First-principles data

The (110) facet of Li3Ag2 (P4/mmm) (8.9 Å thin film) was studied in PET-OMAD-S (machine-learned potential), where its surface energy γ equals 0.63 J m⁻².
The (010) facet of PtNiGe2 (Pmn21) (16.7 Å thin film) was studied in PW91 (remark: doubtful: it includes the strain energy of another functional's geometry), where its surface energy γ equals 1.47 J m⁻².
The (100) surface of HfO2 (P42/nmc) (5.3 Å film) was studied in revPBE (remark: doubtful: it includes the strain energy of another functional's geometry), where its surface energy γ equals 1.47 J m⁻².
Within SevenNet-l3i5 (machine-learned potential), the (001) surface of monoclinic InGaO3 (C2/m) (17.7 Å film) is found to have a surface energy γ of 1.24 J m⁻².
Within DFT-PBEsol, the (010) facet of Sc3InAlN5 (Cm) (6.7 Å thin film) is found to have a surface energy γ of 1.15 J m⁻².
The (11-20) facet of PtTe (R-3m) (5.9 Å thin film) was studied in vdW-DF-C09 (remark: doubtful: it includes the strain energy of another functional's geometry), where its surface energy γ equals 1.28 J m⁻².
The (11-20) facet of Be2YN2Br (P-6m2) (9.4 Å thin film) was studied in DFT-PBEsol (remark: doubtful: it includes the strain energy of another functional's geometry), where its surface energy γ equals -0.43 J m⁻².
Within PET-MAD-S 1.6 (machine-learned potential), the (001) surface of Ti2WGe6 (C222) (13.4 Å film) is found to have a surface energy γ of 1.41 J m⁻².
Within LAK, the (0001) facet of t-tellurium (4.0 Å thin film) (remark: doubtful: it includes the strain energy of another functional's geometry) is found to have a surface energy γ of 0.48 J m⁻².
The (100) facet of LiMnAs (P4/nmm) (3.8 Å thin film) was studied in DFT-PBEsol (remark: not the ground state), where its surface energy γ equals 0.90 J m⁻².
Within DFT-PBEsol, the (110) facet of chalcopyrite silver indium disulfide (I-42d) (6.2 Å thin film) is found to have a surface energy γ of 0.42 J m⁻².
Within DFT-PBEsol, the (110) facet of TiIn (P4/mmm) (4.2 Å thin film) is found to have a surface energy γ of 1.44 J m⁻².